First-principles data

Formula & Symmetry & Case & Functional & Result \\
\hline
orthorhombic ordered NiGe0.5Si0.5 & Pmc21 & -1.2% uniaxial strain parallel to [100] & PBEsol & density of states at the Fermi level 0.296 states/eV per atom; energy relative to the unstrained cell 0.665 meV/atom; uniaxial stress, positive in tension -0.981 GPa \\
orthorhombic ordered AuBr0.5I0.5 & Amm2 & +2% biaxial strain parallel to (010) & r2SCAN+rVV10 & density of states at the Fermi level 0.076 states/eV per atom \\